{"formula": "ordered Ge₀.₅Si₂.₅P₂", "sg": "Imm2, no. 44", "xc": "DFT-r2SCAN", "density [g/cm³]": 2.44, "energy above competing phases [meV/atom]": 75, "cohesive energy [eV/atom]": 4.15}
{"formula": "LiReO₄", "sg": "P2/c, no. 13", "experiment": "LiReO4 (phase not stated): density = 4.61 g/cm³", "xc": "DFT-r2SCAN", "density [g/cm³]": 6.48, "energy above competing phases [meV/atom]": 47, "cohesive energy [eV/atom]": 5.36}